{"formula": "clean Ru(10-10) surface after addition of 8.7 O/nm²", "case": "recoil ejection of O from the surface, outermost O atom with 3 O-Ru bonds to the surface, recoil along the outward surface normal, 0.92 nm² cell, 0 K", "xc": "r2SCAN molecular dynamics", "remark": "not checked against measurements", "estimated outward kinetic energy Ek retained by the oxygen atom after ejection by a recoil of 6.022 eV [eV]": 0.15, "estimated outward kinetic energy Ek retained by the oxygen atom after ejection by a recoil of 7.832 eV [eV]": 2.15}